ωB97M-V//ωB97X-D3(BJ) predicts that the protonolysis reaction Pt(CH3)2(CO)2(g) + HI(g) → Pt(CH3)I(CO)2(g) + CH4(g) (remark: this method missed its lab check on transition metals' reaction enthalpies) has a reaction enthalpy at 298 K of -131.5 kJ/mol, a Gibbs energy of reaction at 100 °C and 1 bar of -127.1 kJ/mol, a Gibbs energy of reaction at 200 °C and 1 bar of -125.7 kJ/mol, a Gibbs energy of reaction at 300 °C and 1 bar of -124.1 kJ/mol and a Gibbs energy of reaction at 400 °C and 1 bar of -122.3 kJ/mol.
r2SCAN-D4//ωB97X-D3(BJ) predicts that the gas-phase ligand exchange Ir(CH2CHCHCH2)Cp + Al(CH3)3 → Ir(CH2CHCHCH2)(CH3) + Al(CH3)2Cp (remark: not checked against measurements) has a reaction enthalpy at 298 K of 161.9 kJ/mol.
PW6B95-D3(BJ)//ωB97X-D3(BJ) predicts that the protonolysis reaction Nb(OH)2Cl3(g) + H2O(g) → Nb(OH)3Cl2(g) + HCl(g) (remark: the same calculation in ωB97M-V missed its lab check on transition metals' reaction enthalpies) has a reaction enthalpy at 298 K of 7.3 kJ/mol.
r2SCAN-D4//ωB97X-D3(BJ) gives the vapor-phase addition of CH3OH to the molybdenum complex Mo((CH3)3CN)2(N(CH3)2)2 to form Mo((CH3)3CNH)((CH3)3CN)(N(CH3)2)2(CH3O) (remark: not checked against measurements) a reaction enthalpy at 298 K of -36.2 kJ/mol.